Computed values

When an O atom (bonded to 2 Ga and 1 Zn at 1.81 to 1.96 Å) in low-density amorphous structure of InGaZnO4 at 5.24 grams per cubic centimetre (defect-free, quenched sample 6) is calculated with r2SCAN with semicore states (remark: such values missed their lab check; a learned potential made the glass), the quadrupole coupling C_Q of ¹⁷O is 5.50 MHz.